Computed values

clean rutile TiO2(110) surface after O → 2 Br exchange at 1.7 O sites per nm², reaction O(surface) + 2 HBr(g) → 2 Br(surface) + H2O(g), 1.15 nm² surface cell; (RPA+rSE)@PBEsol//r²SCAN+rVV10 (remark: not checked against measurements; a rebuilt layer, which a real surface needn't reach; rSE may overbind here; sensitive to the slab's thickness); mean differential reaction energy over the range from zero to this coverage: -1.46 eV
silicon (100)-(2×1) whose dimers each hold one OH and one hydrogen, all OH on the same side of the row, after 2.5 OH per nm² are replaced by chlorine, reaction OH(surface) + 1/2 Cl2(g) → Cl(surface) + 1/2 O2(g) + 1/2 H2(g), 1.18 nm² surface cell; r²SCAN+rVV10 (remark: this method missed its lab check on metals); mean differential reaction energy over the range from zero to this coverage: 1.33 eV
initially bare Ir(111), after adsorbing 1.3 Br per nm², reaction 1/2 Br2(g) → Br(surface), 0.76 nm² cell; rev-vdW-DF2//r²SCAN+rVV10 (remark: r2SCAN+rVV10 missed its lab check); mean differential reaction energy over the range from zero to this coverage: -1.81 eV
molybdenum (110) surface with a half-monolayer (2×1) oxygen overlayer in threefold hollow sites, after adsorption of 7.2 chlorine atoms per square nanometer, reaction HCl(g) → Cl(surface) + 1/2 H2(g), 1.12 nm² surface cell; rev-vdW-DF2//r²SCAN+rVV10 (remark: r2SCAN+rVV10 missed its lab check; a rebuilt layer, which a real surface needn't reach); mean differential reaction energy over the range from zero to this coverage: -1.07 eV
initially bare NiAl(110), after adsorbing 8.7 O per nm², reaction 1/2 O2(g) → O(surface), 0.92 nm² cell; rev-vdW-DF2//r²SCAN+rVV10 (remark: r2SCAN+rVV10 missed its lab check; a rebuilt layer, which a real surface needn't reach; r2SCAN+rVV10's magnetism here may be an artefact); mean differential reaction energy over the range from zero to this coverage: -3.72 eV; mean reaction energy between 4.3 nm⁻² and this coverage: -3.92 eV
aluminum (100) surface, bare before adsorption, with 25.1 × 10¹⁴ O atoms/cm² adsorbed, reaction H2O(g) → O(surface) + H2(g), 1.27 nm² surface cell; rev-vdW-DF2//r²SCAN+rVV10 (remark: r2SCAN+rVV10 missed its lab check; a rebuilt layer, which a real surface needn't reach); mean differential reaction energy over the range from zero to this coverage: -2.60 eV
hydroxylated wz-ZnO(0001) with a bridging OH density of 5.6 nm⁻², after 3.7 nm⁻² of the OH were replaced by Br, reaction OH(surface) + 1/2 Br2(g) → Br(surface) + 1/2 O2(g) + 1/2 H2(g), 1.08 nm² surface cell; rev-vdW-DF2//r²SCAN+rVV10 (remark: not checked against measurements; the polar slab has an unscreened field); mean differential reaction energy over the range from zero to this coverage: 0.75 eV
initially bare amorphous InGaZnO4, after replacing 6.0 O per nm² by S, reaction O(surface) + 1/2 S2(g) → S(surface) + 1/2 O2(g), 1.16 nm² cell; r²SCAN+rVV10 (remark: not checked against measurements; a rebuilt layer, which a real surface needn't reach; one patch of a glass that a learned potential made); mean differential reaction energy over the range from zero to this coverage: 0.61 eV
tungsten (110) surface, bare before adsorption, with 10.6 × 10¹⁴ H atoms/cm² adsorbed, reaction 1/2 H2(g) → H(surface), 0.85 nm² surface cell; RPBE//r²SCAN+rVV10 (remark: r2SCAN+rVV10 missed its lab check); mean differential reaction energy over the range from zero to this coverage: -0.60 eV; mean reaction energy between 7.1 nm⁻² and this coverage: -0.59 eV
NiO(100), starting from the clean surface, with 0.7 O per nm² each exchanged for 2 Cl, reaction O(surface) + 2 HCl(g) → 2 Cl(surface) + H2O(g), 1.38 nm² surface cell; rev-vdW-DF2//r²SCAN+rVV10 (remark: not checked against measurements); mean differential reaction energy over the range from zero to this coverage: -1.48 eV
copper (110) surface, bare before adsorption, with 11.2 × 10¹⁴ I atoms/cm² adsorbed, reaction I(g) → I(surface), 0.72 nm² surface cell; rev-vdW-DF2//r²SCAN+rVV10 (remark: r2SCAN+rVV10 missed its lab check; a rebuilt layer, which a real surface needn't reach); mean differential reaction energy over the range from zero to this coverage: -2.31 eV
initially clean NiSi(010) (Pnma setting, b the shortest axis) after adsorption of 3.5 Cl/nm², reaction 1/2 Cl2(g) → Cl(surface), 1.13 nm² surface cell; RPBE//r²SCAN+rVV10 (remark: not checked against measurements; the starting surface has a lower form); mean differential reaction energy over the range from zero to this coverage: -1.93 eV; mean reaction energy between 0.9 nm⁻² and this coverage: -1.88 eV
rearranged form of bare monoclinic HfO2(001), after replacing 0.9 O per nm² by S, reaction O(surface) + H2S(g) → S(surface) + H2O(g), 1.05 nm² surface cell; r²SCAN+rVV10 (remark: not checked against measurements); mean differential reaction energy over the range from zero to this coverage: -0.37 eV
rearranged form of amorphous SiO2 with OH, after replacing 1.4 OH per nm² by Cl, reaction OH(surface) + 1/2 Cl2(g) → Cl(surface) + 1/2 O2(g) + 1/2 H2(g), 1.45 nm² cell; rev-vdW-DF2//r²SCAN+rVV10 (remark: not checked against measurements; one patch of a glass that a learned potential made); mean differential reaction energy over the range from zero to this coverage: 1.74 eV
rearranged model of NH2- and NH-bearing amorphous Si3N4 with Cl replacing NH2 at an areal density of 3.4 nm⁻², reaction NH2(surface) + HCl(g) → Cl(surface) + NH3(g), 1.16 nm² surface cell; r²SCAN+rVV10 (remark: not checked against measurements; a rebuilt layer, which a real surface needn't reach; its edge-sharing tetrahedra may be unusually reactive; one patch of a glass that a learned potential made); mean differential reaction energy over the range from zero to this coverage: -0.37 eV; mean reaction energy between 2.6 nm⁻² and this coverage: -0.18 eV
hydroxyl-terminated cubic bixbyite In2O3(111) carrying 3.4 bridging OH groups per nm², after 0.6 OH groups per nm² were each replaced by one Br, reaction OH(surface) + 1/2 Br2(g) → Br(surface) + 1/2 O2(g) + 1/2 H2(g), 1.78 nm² surface cell; rev-vdW-DF2//r²SCAN+rVV10 (remark: not checked against measurements); mean differential reaction energy over the range from zero to this coverage: 0.82 eV
TiN(111), with a full layer of O in the places of the next N, after adsorbing 3.2 Cl per nm², reaction HCl(g) → Cl(surface) + 1/2 H2(g), 0.93 nm² surface cell; rev-vdW-DF2//r²SCAN+rVV10 (remark: not checked against measurements; a rebuilt layer, which a real surface needn't reach); mean differential reaction energy over the range from zero to this coverage: -1.06 eV
ruthenium (0001) surface, bare before adsorption, with 1.3 × 10¹⁴ O atoms/cm² adsorbed, reaction 1/2 O2(g) → O(surface), 0.76 nm² surface cell; RPBE//r²SCAN+rVV10 (remark: r2SCAN+rVV10 missed its lab check); mean differential reaction energy over the range from zero to this coverage: -2.59 eV
platinum (111) surface, bare before adsorption, with 15.0 × 10¹⁴ Br atoms/cm² adsorbed, reaction Br(g) → Br(surface), 0.80 nm² surface cell; r²SCAN+rVV10 (remark: this method missed its lab check; a rebuilt layer, which a real surface needn't reach; r2SCAN+rVV10's magnetism here may be an artefact); mean differential reaction energy over the range from zero to this coverage: -2.24 eV
AlN(0001), with NH2 on three in four of the top Al atoms and NH3 on the rest, after replacing 6.0 NH2 per nm² by Br, reaction NH2(surface) + HBr(g) → Br(surface) + NH3(g), 1.00 nm² cell; RPBE//r²SCAN+rVV10 (remark: not checked against measurements; a rebuilt layer, which a real surface needn't reach; the polar slab has an unscreened field); mean differential reaction energy over the range from zero to this coverage: -0.63 eV; mean reaction energy between 3.0 nm⁻² and this coverage: -0.30 eV
initially bare diamond(100), with symmetric dimers (2×1), after adsorbing 1.0 O per nm², reaction 1/2 O2(g) → O(surface), 1.01 nm² cell; RPBE//r²SCAN+rVV10 (remark: r2SCAN+rVV10 missed its lab check on metals; r2SCAN+rVV10's magnetism here may be an artefact); mean differential reaction energy over the range from zero to this coverage: -1.90 eV
HCl-treated amorphous Al2O3 (bare before treatment, 9.9 HCl/nm² adsorbed), reaction HCl(g) → HCl(surface, split or whole), 1.11 nm² surface cell; HSE06//r²SCAN+rVV10 (remark: not checked against measurements; a rebuilt layer, which a real surface needn't reach; one patch of a glass that a learned potential made); mean differential reaction energy over the range from zero to this coverage: -0.89 eV; mean reaction energy between 7.2 nm⁻² and this coverage: -0.37 eV
monolayer MoS2 with 5.7 S per nm² replaced by F, reaction S(surface) + 1/2 F2(g) → F(surface) + 1/2 S2(g), 1.40 nm² surface cell; r²SCAN+rVV10 (remark: not checked against measurements; a rebuilt layer, which a real surface needn't reach); mean differential reaction energy over the range from zero to this coverage: -0.48 eV
rearranged hydroxyl-terminated (OH) hexagonal La2O3(0001) slab in which Cl atoms replace 10.0 OH groups per nm², reaction OH(surface) + HCl(g) → Cl(surface) + H2O(g), 1.20 nm² surface cell; rev-vdW-DF2//r²SCAN+rVV10 (remark: not checked against measurements; a rebuilt layer, which a real surface needn't reach); mean differential reaction energy over the range from zero to this coverage: -0.67 eV; mean reaction energy between 7.5 nm⁻² and this coverage: -0.57 eV